Formula  Space group  Method  Remark  Energy of formation [eV per atom]
Ga<sub>5</sub>In<sub>2</sub>Sb<sub>7</sub>  Cm, No. 8  PET-OMat-S (machine-learned potential)  -  -0.12
BeHg<sub>3</sub>S<sub>4</sub>  P-43m, No. 215  HSE06  doubtful: it includes the strain energy of another functional's geometry  -0.40
Ir<sub>4</sub>Ni<sub>5</sub>  I4/mmm, No. 139  HSE06  -  0.15
B<sub>2</sub>CNi<sub>2</sub>Yb  I4/mmm, No. 139  HSE06  doubtful: it includes the strain energy of another functional's geometry  -0.32
Mo3ReS6Te2  Pmm2  LDA  doubtful: it includes the strain energy of another functional's geometry  -0.76
Ti3Fe  Pm-3n  LDA  doubtful: it includes the strain energy of another functional's geometry  -0.09
GdO<sub>3</sub>Sc  P2<sub>1</sub>/m, No. 11  MACE-MPA-0 (machine-learned potential)  -  -3.60
Al<sub>4</sub>In<sub>2</sub>P<sub>3</sub>Sb<sub>3</sub>  P3m1, No. 156  rSCAN  -  -0.37